formula  case  functional  remark  log10 uptake rate on Cu(111) minus log10 uptake rate on SiOCH at 150 °C  log10 uptake rate on Cu(111) minus log10 uptake rate on SiOCH at 250 °C  log10 uptake rate on Cu(111) minus log10 uptake rate on SiOCH at 350 °C
bare Cu(111) versus methylated amorphous SiO2 (a model of SiOCH), with 2.8 Si-CH3 and 1.4 OH per nm²  initial uptake of RuO4 after the inhibitor 1,3-dimethylimidazol-2-ylidene (100 Pa; a layer with a one-molecule gap in each cell wherever it stays), precursor at 10 Pa  transition-state theory on rev-vdW-DF2//r²SCAN+rVV10 (no better than guessing on published processes)  this method missed its lab check on sticking probabilities; first steps on ideal surfaces, not a film's selectivity; one patch of a glass that a learned potential made; the slab may have a lower form; this approach missed its lab check on selectivity; uptake on Cu(111) may be too high; uptake on SiOCH may be too low  13.8  11.9  10.6